Computed values

When Cd4ZnSeTe4 in I-4m2 (-1.5% biaxial strain in the (001) plane) is calculated with hybrid DFT (HSE06), the strain normal to the (001) plane is 1.881 %.

We ran DFT (r2SCAN) on tetragonal ScPdCuGe2 in I-4m2 (-1.2% (001) biaxial strain) and found that its strain normal to the (001) plane is 1.172 %.

We ran DFT (r2SCAN) on tetragonal LaScPt2Zn in I-4m2 (+3% (001) biaxial strain) and found that its strain normal to the (001) plane is -3.232 %.

When Al3PAs2 in I-4m2 (+1% biaxial strain in the (001) plane) is calculated with DFT (r2SCAN), the strain normal to the (001) plane is -0.976 %.

When tetragonal AgHg2GaTe4 in I-42m (-1.2% (001) biaxial strain) is calculated with DFT (r2SCAN), the strain normal to the (001) plane is 1.606 %.

When tetragonal Cs2GeF2Cl4 in I4/mmm (+2% (001) biaxial strain) is calculated with DFT (r2SCAN), the strain normal to the (001) plane is -1.535 %.

When D022 VNi3 (+0.75% (001) biaxial strain) is calculated with DFT (r2SCAN), the strain normal to the (001) plane is -0.801 %.

When tetragonal Ta8AlGaGe2 in P422 (-2.4% (001) biaxial strain) is calculated with DFT (r2SCAN), the strain normal to the (001) plane is 2.396 %.

We ran DFT (r2SCAN) on NbN in I41md (-2.4% biaxial strain in the (001) plane) and found that its strain normal to the (001) plane is 1.146 %.

When tetragonal In2SnS in I-42d (-0.75% (001) biaxial strain) is calculated with DFT (r2SCAN), the strain normal to the (001) plane is 0.808 %.

When Pb3SnSeTe3 in P4/mmm (+1% biaxial strain in the (001) plane) is calculated with DFT (r2SCAN), the strain normal to the (001) plane is -0.087 %.

We ran DFT (r2SCAN) on tetragonal Sr3PbSe4 in P4/mmm (-1% (001) biaxial strain) and found that its strain normal to the (001) plane is 0.286 %.

We ran hybrid DFT (HSE06) on tetragonal Cs2MoOBr5 in I4mm (-3% (001) biaxial strain) and found that its strain normal to the (001) plane is 2.681 %.

When tetragonal YNiHgGe2 in I-4m2 (+2.25% (001) biaxial strain) is calculated with DFT (r2SCAN), the strain normal to the (001) plane is -2.302 %.

When tetragonal BaWO4 (+3% (001) biaxial strain) is calculated with DFT (r2SCAN), the strain normal to the (001) plane is -2.908 %.

When tetragonal LaTaO4 in I41/a (+2.4% (001) biaxial strain) is calculated with hybrid DFT (HSE06), the strain normal to the (001) plane is -1.899 %.

We ran DFT (r2SCAN) on tetragonal Mg3BN3 in P4/mmm (-0.8% (001) biaxial strain) and found that its strain normal to the (001) plane is 0.306 %.

We ran DFT (r2SCAN) on tetragonal AgCu2AsTe4 in I-42m (+0.8% (001) biaxial strain) and found that its strain normal to the (001) plane is -1.069 %.

We ran DFT (r2SCAN) on Zn2GeSiN4 in I-4 (-3% biaxial strain in the (001) plane) and found that its strain normal to the (001) plane is 3.289 %.

We ran DFT (r2SCAN) on tetragonal Ni8Sn in I4/mmm (+3% (001) biaxial strain) and found that its strain normal to the (001) plane is -3.618 %.

When tetragonal Al3P2Sb in I-4m2 (-1% (001) biaxial strain) is calculated with DFT (r2SCAN), the strain normal to the (001) plane is 0.976 %.

When tetragonal Cs4BaSr3Bi4 in I-42m (-0.8% (001) biaxial strain) is calculated with hybrid DFT (HSE06), the strain normal to the (001) plane is 0.707 %.

When Ti2Pt2GeSi in P-4m2 (-2.4% biaxial strain in the (001) plane) is calculated with DFT (r2SCAN), the strain normal to the (001) plane is 2.992 %.

When Zr2N in I41/amd (+4.5% biaxial strain in the (001) plane) is calculated with DFT (r2SCAN), the strain normal to the (001) plane is -3.690 %.

When tetragonal SrCu2SiS4 in I-42m (+3.6% (001) biaxial strain) is calculated with DFT (r2SCAN), the strain normal to the (001) plane is -5.561 %.

We ran DFT (r2SCAN) on trirutile MgBi2O6 (-0.5% (001) biaxial strain) and found that its strain normal to the (001) plane is 0.358 %.

We ran hybrid DFT (HSE06) on tetragonal La2FeAlO6 in I4/m (+1.5% (001) biaxial strain) (remark: not the ground state) and found that its strain normal to the (001) plane is -1.090 %.

We ran DFT (r2SCAN) on TaPd2Ni in P4/mmm (-1.2% biaxial strain in the (001) plane) and found that its strain normal to the (001) plane is 1.282 %.

When monoclinic Cs2WO2S2 in C2/c (-0.75% (001) biaxial strain) is calculated with DFT (r2SCAN), the strain normal to the (001) plane is 0.461 %.

When tetragonal GaAl2P3 in I-4m2 (-2% (001) biaxial strain) is calculated with DFT (r2SCAN), the strain normal to the (001) plane is 1.860 %.

When Co3CuAl2 in P4mm (-1.5% biaxial strain in the (001) plane) is calculated with DFT (PBEsol), the strain normal to the (001) plane is 2.267 %.

We ran r²SCAN+D3(BJ) on tetragonal Pd5SnSe2 in I4/mmm (-3% (001) biaxial strain) and found that its strain normal to the (001) plane is 3.346 %.